The reaction Hf-O + H2 → Hf-H + H-O of one molecule with one Hf-O bond in amorphous HfAl2O5 (at one 2.11 Å bond picked as typical, with the attacked Hf bonded to 7 O, and the leaving O to 2 Al and 1 Hf at angles of 100° and 101° to the bond) was studied in rev-vdW-DF2 on r2SCAN+rVV10 geometries (remark: not checked against measurements; a learned potential made the glass; other bonds change too; the search is unsure in glasses with a metal), where its energy of the unreacted molecule adjacent to the bond vs. the isolated molecule and guest-free glass equals 0.84 eV.

Within PBEsol on r2SCAN+rVV10 geometries, ferroelectric t-PbZr0.5Ti0.5O3(001) (P4mm) between (001)-oriented aluminum plates with no voltage across them (16 cation planes thick, ending in (Zr,Ti)O2 below and PbO above, ordered alloy, fcc Al strained to fit the film, abrupt single-domain model, at the bottom electrode) (remark: the same calculation in r2SCAN+rVV10 missed its lab check; an electrode reconstructed; carriers spilled into the film in r2SCAN+rVV10, so barriers and fields reflect a pinned band edge, not the interface; includes any change in the interface's bonding) is found to have an n-type Schottky barrier for P away from the electrode relative to P toward it of -0.66 eV.

Within r2SCAN meta-GGA, Mg transport along the coincidence interface of Cu(111) with Ti(0001) (4:3 coincidence cell, rotation angle 30°, Ti strained by -0.6% and -0.6%) (remark: this method missed its lab check; an idealized interface; may depend on the cell's width) is found to have a magnesium interstitial or interstitialcy migration barrier in the [-101] direction of 1.26 eV and a magnesium interstitial or interstitialcy migration barrier in the [1-21] direction of 1.26 eV.

Within transition-state theory with Eckart tunneling on ωB97M-V//ωB97X-D3(BJ), the addition reaction MoO2(acac)2 + HI → MoO(acac)2(OH)I in the gas phase (acac: acetylacetonate) (remark: not checked against measurements; may be far slower at low pressure) is found to have a log₁₀ of the rate coefficient in cm³ molecule⁻¹ s⁻¹ at 100 °C in the high-pressure limit of -23.3, a log₁₀ of the rate coefficient in cm³ molecule⁻¹ s⁻¹ at 200 °C in the high-pressure limit of -21.4, a log₁₀ of the rate coefficient in cm³ molecule⁻¹ s⁻¹ at 300 °C in the high-pressure limit of -20.1 and a log₁₀ of the rate coefficient in cm³ molecule⁻¹ s⁻¹ at 400 °C in the high-pressure limit of -19.2.

An H atom (of a hydroxyl; nearest O at 0.975 and 2.15 Å; its O has Ga at 1.89 Å (which has 4 O), In at 2.23 Å (6 O)) at interstitial H (charge +1; as a hydroxyl; nearest metals Ga at 2.5 Å, In at 2.7 Å, In at 3.0 Å, Zn at 3.0 Å and Ga at 3.1 Å) in amorphous In-Ga-Zn oxide (In:Ga:Zn = 1:2:1) was studied in r2SCAN meta-GGA (remark: such values missed their lab check, which had only other elements; a learned potential made the glass), where its C_Q (e²qQ/h) of ²H equals 0.267 MHz and its quadrupolar asymmetry equals 0.08.

Within rev-vdW-DF2, an ordered monolayer of the alkyne C12H5F17 (R-C≡CH → RCC* + ½ H2, R = 1H,1H,2H,2H-perfluorodecyl) on pristine (111) facet of Ir (grafting density 2.24 molecules/nm², 1 per simulation cell) (remark: this kind of calculation missed its lab check; such changes were mostly too negative) is found to have a WF shift vs. uncoated substrate of -0.50 eV.

Within r2SCAN+rVV10, the band of the Si-O stretch of OH bonded to Si (mixed with the motion of the slab's own bonds; bend of OH bonded to Si; one mode per cell) at the reacting site after the step H2O(g) → OH* + H* (at the two atoms of one dimer (bare Si and bare Si)) on clean Si(001)-2×1 (2.4 nm² cell) (remark: not checked against measurements; the product may have lower forms) is found to have an absolute IR intensity A per cell (E-field perpendicular to the surface) of 0.3 km/mol.

wurtzite GaN co-doped with Sr (8.33% of cation sites) and Ge (8.33% of cation sites) (0 GPa, Ga40Sr4Ge4N48 quasirandom supercell, single configuration) was studied in HSE06 on r2SCAN+rVV10 geometries (remark: this method missed its lab check), where its calculated VBM–CBM gap (counting any defect levels) equals 2.4 eV.

An O atom (neighbours Ga at 1.87 Å (which has 4 O), Ga at 1.93 Å (3 O), Zn at 2.10 Å (4 O); 2.94 Å from the defect) at an O vacancy (charge 0; the missing O was bonded to 2 Ga and 1 Zn; nearest metals Ga at 1.2 Å, Ga at 1.6 Å, Zn at 2.1 Å, Zn at 2.8 Å and Ga at 3.2 Å) in amorphous oxide of Ga and Zn in the atomic ratio 1:1 was studied in LAK with a full core hole on r2SCAN geometries (remark: such values missed their lab check; a learned potential made the glass), where its O K-edge absorption onset shift relative to the same atom without the defect equals -0.47 eV and its shift of the intensity-weighted mean energy of the O K-edge absorption vs. the same atom with the defect absent equals 0.13 eV.

Within DFT (PBEsol), the open step along [11-2] on the Ti-ended (111) surface of titanium nitride (Fm-3m, No. 225) (unreconstructed, step height one layer, (7 11 9) vicinal with 13.4 Å terraces, most stable edge termination (PBEsol, chemical potentials midway between pure-element limits), minimum-coordination atom Ti with 3 neighbours, 1 extra N atom per period beyond the crystal and its terraces, the N atom with 4 neighbours inside 2.53 Å) is found to have an atomic shift from the bulk-truncated position perpendicular to the vicinal plane (positive toward the vacuum) of -0.04 Å and an average change from bulk in the lengths of bonds to neighboring atoms of -4.0 %.

Mo-O bond breaking by H3PO4(aq) in MoO3 modeled as a MoO2(OH)-OMoO2OH cluster (no additional explicit H2O molecules, 1 mol/L etchant, path in which the incoming group first binds to the metal) was studied in ωB97M-V/SMD//B3LYP-D4 (remark: this method missed its lab check; includes the metal's uptake of water; the metal may hold too few waters; forms with a further bridge, which can be much lower, were left out), where its electronic energy of the reactant complex relative to the isolated reactants equals -55.2 kJ mol⁻¹, its electronic energy change from the separated reactants to the first transition state (forming the Mo-O bond) equals -50.9 kJ mol⁻¹, its electronic energy of the first intermediate (bond intact, new non-water ligand on the metal) relative to the separated reactants equals -73.3 kJ mol⁻¹, its electronic energy change from the isolated reactants to transition state 2 (hydrogen transfer) equals -21.0 kJ mol⁻¹, its electronic energy of the second reaction intermediate referenced to the free reactants (before bond cleavage, metal bearing a new non-water ligand) equals -37.1 kJ mol⁻¹ and its ΔE(TS3, Mo–O cleavage) relative to isolated reactants equals -29.6 kJ mol⁻¹.

Lithium replacing gallium paired with sulfur replacing nitrogen in wurtzite gallium nitride (P63mc, No. 186) (spin-polarized, total moment 1 μB at charge state 0 and 0 μB at charge state -1) was studied in HSE06 + one-dimensional multiphonon theory (remark: from an extrapolated curve; near or past the s-wave limit, so it only shows fast capture; such values missed their lab check badly, and real capture can be far faster), where its direct multiphonon-emission cross section for valence-band hole capture at 300 K, q = -1 equals 5e-13 cm², its direct multiphonon-emission cross section for valence-band hole capture at 150 K, q = -1 equals 9.2e-13 cm², its direct multiphonon-emission cross section for valence-band hole capture at 450 K, q = -1 equals 3.5e-13 cm², its direct multiphonon rate coefficient for hole capture at T = 300 K into the defect with initial charge q = -1 equals 5e-06 cm³/s and its local Arrhenius activation energy of the cross-section for capturing a hole at charge -1, near 300 K equals -0.02 eV.

gaseous ZrCl3(NH2) (name: amidotrichlorozirconium) was studied in binary-encounter-Bethe (BEB) theory on G0W0 levels//ωB97X-D3(BJ) (remark: not checked against measurements), where its electron-impact total ionization cross section (TICS) at 12 eV equals 0.163 Å², its electron-impact total ionization cross section (TICS) at 15 eV equals 2.52 Å², its electron-impact total ionization cross section (TICS) at 20 eV equals 6.79 Å², its electron-impact total ionization cross section (TICS) at 30 eV equals 12.2 Å², its electron-impact total ionization cross section (TICS) at 50 eV equals 16.4 Å² and its electron-impact total ionization cross section (TICS) at 70 eV equals 17.2 Å².

Germanium replacing yttrium paired with a hydrogen interstitial defect in cubic yttrium oxide (Ia-3, No. 206) (charge +1, spin 1/2, on the Y site with 6 O at a mean 2.28 Å, about C1 symmetry, nucleus: Y with 6 O at 2.22 to 2.33 Å, 3.71 Å from the atom with the most spin) was studied in PBEsol on HSE06 geometries (remark: this charge is never the stable one; the isotropic part lacks core polarization), where its isotropic part of the ⁸⁹Y hyperfine tensor equals -9.03 MHz and its Y-89 axial HFCC b (A∥ = a_iso + 2b) equals -0.81 MHz.

An O atom (bonded to 4 In; 2.98 Å from the defect) at interstitial H (charge -1; as a hydroxyl; nearest metals In at 2.6 Å, In at 2.6 Å, In at 2.7 Å, In at 2.7 Å and In at 3.1 Å) in amorphous oxide of In and Ga in the atomic ratio 3:1 was studied in LAK on r2SCAN geometries (remark: such values missed their lab check; a learned potential made the glass; metals trap two of the electrons, and in HSE06 such forms are almost never as stable as charge +1; includes a lasting rearrangement of the glass), where its ¹⁷O QCC (C_Q) equals 1.82 MHz.

Within r2SCAN+rVV10, a loss peak (mostly the umbrella of CH3 bonded to Si) in the infrared difference spectrum (after less before, reacting groups only, field normal to the surface, 20 cm-1 line width) of the step O-SiMe3* + MoO2Cl2 → O-MoO2Cl* + SiMe3Cl (earlier: SiMe3(NMe2) binds at O-H and loses NMe2 as HNMe2) on α-cristobalite SiO2(101) with 4.9 single silanols per nm² (1.6 nm² cell) (remark: not checked against measurements; the product may have lower forms) is found to have a decrease in IR intensity per cell (single-line equivalent, matched by peak height) of 15 km/mol.

the W-O bond-breaking step in wet etching of WO3 (modeled by the WO2(OH)-OWO2OH cluster) by liquid water (neat H₂O, hydrolytic route, 2 added explicit H₂O) was studied in PBE0-D3(BJ)/SMD//B3LYP-D4 (remark: this method missed its lab check; in ωB97M-V/SMD it lies below a neighboring minimum, so is no barrier from that side; includes the metal's uptake of water; the metal may hold too few waters; forms with a further bridge, which can be much lower, were left out), where its ΔG‡ (W–O cleavage, 25 °C, vs. separated reactants) equals 1.0 kJ mol⁻¹.

orthorhombic antipolar HfO2 (space group No. 61, Pbca) containing lanthanum on 12.5% of its cation sites and charge-balancing oxygen vacancies on 3.12% of its O sites (in-plane cell vectors of the polar phase's (001) plane scaled by +2% biaxial strain, own orientation of lowest energy, one special quasi-random Hf28La4O62 cell) was studied in r2SCAN meta-GGA (remark: not checked against measurements), where its smallest pseudocubic lattice constant equals 5.011 Å, its second-longest pseudocubic lattice parameter equals 5.209 Å and its max(apc, bpc, cpc) equals 5.395 Å.

SiH3N(CH3)2(ads) → N(CH3)2(ads) + SiH3(ads) on Si-terminated TiSi2(111) (C54 phase) precovered with 1.7×10¹⁴ C6H6 per cm² (periodic surface cell of 1.82 square nanometres) was studied in r2SCAN+rVV10//rev-vdW-DF2 (remark: the same calculation in rev-vdW-DF2 missed its lab check on clean surfaces' barriers; the barrier may be too high, as the path starts above the reactants' lowest state; the clean surface's cell may differ in width; the clean surface's value is doubtful), where its transition-state energy relative to that on the clean surface, both referenced to the gas phase equals 0.04 eV.

Aluminum replacing gallium paired with an oxygen vacancy defect in β-gallium oxide (mean bond lengths 1.91 Å to the 3 Ga neighbours of the O site and 2.00 Å to the 6 O neighbours of the Ga site, net magnetization 0 μB at charge +2 and 1 μB at charge +1, metastable configuration of charge +2) was studied in HISS (remark: one charge is never the lowest (negative U); the pair isn't bound at some charges; from an extrapolated curve; such values missed their lab check), where its E(q = +1, Req of q = +2) − E(q = +1, Req of q = +1) equals 2.19 eV.

Within r2SCAN meta-GGA, MgZnO2 (Pmc21) with 6.25% of the Zn sites occupied by Sb (1.3×10²¹ cm⁻³) (ordered alloy host, neutral dopants in a periodic supercell, lattice fixed at undoped r2SCAN values, Cs site, without spin-orbit coupling) (remark: not checked against measurements; another form is close in energy, and other methods may prefer it) is found to have a rigid-band Fermi level above the CBM of the pristine host at the same electron density of 1.096 eV and a N(EF) of the undoped host with rigid bands filled to the same electron concentration of 2.3e+21 per eV per cm³.

Within HSE06 ΔSCF, a Zr atom (bonded to 6 O at 2.06 to 2.33 Å and 1 Al at 3.19 Å; 2.3 Å from the defect's centre; 0.6 Å into the amorphous ZrO2 from the interface) at an O vacancy (charge 0; 0.9 Å into the amorphous Al2O3 from the interface) in a stack of amorphous ZrO2/amorphous Al2O3 heterostructure (remark: atoms' shifts narrowly missed their lab check; one small model of the interface; includes a wider rearrangement of the stack) is found to have a core-level shift (CLS) of Zr 3d from its mean binding energy inside the pristine (defect-free) amorphous ZrO2 of -0.40 eV.

Within r2SCAN meta-GGA, a perfect crystal of fluorite CoSi2 (pulled normal to (111) at 0 K with the lateral lattice held and no shear, in its smallest cell, which allows no slip) (remark: a magnetic state lies lower at the highest stress) is found to have an average transverse stress at the maximum normal stress, tensile positive of 16.0 GPa.

Within LC-ωPBE-D3(BJ)/SMD//B3LYP-D4 with no outer waters and a literature proton hydration energy, the aqueous equilibrium [Zr(C4H4O6)(H2O)6]²⁺ ⇌ [Zr(C4H4O6)(OH)(H2O)4]⁺ + H2O + H⁺ (ligand, in any protonation state: L-tartrate) (remark: the same calculation in ωB97M-V/SMD missed its lab check; the method's mean absolute error on like measurements is 4.1 log units) is found to have a pKa (25 °C) of -0.1.

Within RPBE, tungsten carbide (P-6m2, No. 187) (WC structure, uniaxial tensile stress along [0001] superimposed on a constant 8 GPa hydrostatic pressure, stress and strain measured from the pressurized state) (remark: not checked against measurements; in r2SCAN an instability sets in before the peak) is found to have an ideal tensile strength (first maximum of the true stress) of 108.2 GPa and an engineering strain corresponding to the ideal tensile strength of 27.5 %.

Within harmonic transition-state theory on optB88-vdW//rev-vdW-DF2, the reaction NiCl2* + H* → NiCl* + HCl* on Si-terminated NiSi2(111) precovered with 7.8 H per nm² (1.15 nm² cell) (remark: the same calculation in rev-vdW-DF2 missed its lab check on clean surfaces' barriers; the layer rearranges into a higher form than its reference, and a lower one may exist; it may split as it lands) is found to have a base-10 logarithm of the per-site forward rate constant in s⁻¹ at 200 °C and unit coverages of 1.4, a base-10 logarithm of the per-site forward rate constant in s⁻¹ at 300 °C and unit coverages of 3.5 and a base-10 logarithm of the per-site forward rate constant in s⁻¹ at 400 °C and unit coverages of 5.0.

Within r2SCAN+rVV10, an unsupported 8-cation-layer Hf0.5Zr0.5O2 (100) slab cleaved from the tetragonal P42/nmc phase (planes indexed in a 3.6 × 3.6 × 5.2 Å lattice, alternating hafnium and zirconium planes, oxygen adatoms bound as peroxide at 1 per 37 Å² on each face) (remark: not checked against measurements; it may have no barrier to the lower form; only metastable) is found to have a cation sublattice layer spacing L7–L8 (L1 at the face with the higher vacuum level E_vac) of 1.443 Å.

Within HSE06 on r2SCAN geometries, an O atom (bonded to 1 In and 2 Ga; 2.89 Å from the defect) at an O vacancy with one H 2.5 Å away (charge -1; as H on metal; the missing O was bonded to 3 In; the metals nearest to the vacant site are In at 1.6 Å, In at 1.9 Å, In at 2.2 Å, Ga at 3.2 Å and In at 3.5 Å) in amorphous In-Ga oxide (In:Ga = 1:1) (remark: such values missed their lab check; a learned potential made the glass; metals trap two of the electrons, and in HSE06 such forms are almost never as stable as charge +1) is found to have a ¹⁷O QCC (C_Q) of 6.10 MHz.

Within r2SCAN meta-GGA, an As–As bonded As dangling bond with two further Ga back-bonds, close to the Al2O3-on-As-terminated GaAs(001) interface (1.2 Å into the GaAs from interface 1, the upper As-terminated (001) face of GaAs against Al2O3, total charge 0, reaction: As-H → bare As + H in a nearby bond) (remark: one path at one site in one model; the products have a lower arrangement; only H's modes are counted; not checked against measurements) is found to have a forward-barrier shift from zero-point motion with hydrogen of -0.061 eV, a zero-point vibrational energy (ZPVE) correction to the forward barrier height, deuterium case of -0.043 eV, a change in reverse barrier height due to zero-point energy, H case of -0.046 eV, a change in reverse barrier height due to zero-point energy, D case of -0.033 eV, a zero-point energy contribution to ΔE of reaction, with hydrogen of -0.015 eV and a ZPE(final state) − ZPE(initial state), D isotope of -0.011 eV.

Within HSE06 hybrid DFT, silver replacing zinc paired with indium replacing zinc in wurtzite zinc oxide (charge +1, spin 1/2, about C1 symmetry, nucleus: Ag with 4 O at 2.06 to 2.38 Å, part of the defect and with the most spin) (remark: transition-metal guests' couplings missed their lab check; the orbital term is left out, and may be large) is found to have a principal ¹⁰⁷Ag hyperfine coupling constant of smallest magnitude of 8.56 MHz, a ¹⁰⁷Ag A-tensor principal component (second largest in magnitude) of 46.9 MHz, a largest-magnitude principal value of the ¹⁰⁷Ag hyperfine tensor of 106 MHz and a core-polarisation contribution to the isotropic ¹⁰⁷Ag hyperfine constant of 16.3 MHz.

Within r2SCAN meta-GGA, a free-standing 1.24 nm thick (10-10) film of Ta2N (P-3m1) (14 atomic layers, both faces Ta-terminated and cut 0.89 Å above the next Ta layer) (remark: magnetic here, unlike the bulk, perhaps spuriously; functionals differ widely on its moments) is found to have a density of states at the Fermi level of 0.530 states/(eV atom).

Lithium replacing zinc paired with a fluorine interstitial defect in IGZO (P2/m, No. 10) (Ga and Zn ordered in rows, charge -1, spin 1/2, about C1 symmetry, nucleus: O with 1 Ga at 1.86 Å and 2 Zn at 1.98 to 2.03 Å, 2.31 Å from the atom with the most spin) was studied in HSE06 hybrid DFT, where its oxygen-17 hyperfine interaction tensor eigenvalue closest to zero equals -20.2 MHz, its intermediate-magnitude principal value of the ¹⁷O hyperfine tensor equals -20.3 MHz, its largest-magnitude principal value of the ¹⁷O hyperfine tensor equals -132 MHz and its core contribution to the ¹⁷O Fermi contact term equals 31.6 MHz.